First-principles data

At the PET-MAD-S 1.6 (machine-learned potential) level, rhombohedral CdGaPSe in R3m shows a compression modulus of 62 GPa. According to DFT (PBEsol), rhombohedral LiLaS$_2$ in R$\bar{3}$m has a compression modulus of 46 GPa. According to DFT (PBEsol), Hf2CdC in R-3m has a compression modulus of 128 GPa. According to HSE06 hybrid DFT, Ba2SrTiSn2O9 in P-3m1 has a compression modulus of 170 GPa. According to DFT (PBEsol), orthorhombic ordered SnSe$_{0.8}$Te$_{0.2}$ in Immm has a compression modulus of 54 GPa. At the PET-OMat-S (machine-learned potential) level, Cs4TlI5 in I4 shows a compression modulus of 8 GPa. At the PET-MAD-S 1.6 (machine-learned potential) level, rhombohedral Ga$_5$P$_2$AsSb$_2$ in R3m shows a compression modulus of 62 GPa. At the DFT (PBEsol) level, rhombohedral ScZn$_2$SbS$_6$ in R3 shows a compression modulus of 83 GPa. At the DFT (PBEsol) level, monoclinic RbScGeBr$_2$Cl$_4$ in C2 shows a compression modulus of 15 GPa. At the HISS level, tetragonal Pb$_3$ZnS$_4$ in P4/mmm shows a compression modulus of 51 GPa. According to MACE-MPA-0 (machine-learned potential), cubic TaAuZn$_2$ in Fm$\bar{3}$m has a compression modulus of 131 GPa. At the MACE-MPA-0 (machine-learned potential) level, rhombohedral KNaLiAs in R3m shows a compression modulus of 15 GPa. According to DFT (PBEsol), cubic CuAgZn$_2$ in Fm$\bar{3}$m has a compression modulus of 125 GPa. At the DFT (PBEsol) level, hexagonal RbBeAs in P$\bar{6}$m2 shows a compression modulus of 41 GPa. At the DFT (PBEsol) level, tetragonal Zr$_2$Ti$_3$MoC$_6$ in P4/mmm shows a compression modulus of 263 GPa. According to r2SCAN meta-GGA, B5N3P2 in Imm2 has a compression modulus of 250 GPa. At the HSEsol level, orthorhombic FrCs$_3$I$_4$ in Cmmm shows a compression modulus of 10 GPa. According to SevenNet-l3i5 (machine-learned potential), monoclinic MgV$_2$Te$_4$ in C2/m has a compression modulus of 39 GPa. At the DFT (PBEsol) level, tetragonal Mo$_2$PtNi in I4/mmm shows a compression modulus of 281 GPa. At the DFT (PBEsol) level, triclinic MnGa$_2$S$_3$O in P1 shows a compression modulus of 52 GPa. At the DFT (PBEsol) level, tetragonal ordered CdSe$_{0.2}$Te$_{0.8}$ in I$\bar{4}$ shows a compression modulus of 43 GPa. At the PET-OMAD-S+D3(BJ) (machine-learned potential) level, tetragonal LaSeO in I4/mmm shows a compression modulus of 56 GPa. At the DFT (PBEsol) level, rhombohedral InGa$_2$AlSb$_4$ in R3m shows a compression modulus of 49 GPa. At the HSE06 hybrid DFT level, AgCuZnGeTe4 in I-4 shows a compression modulus of 47 GPa.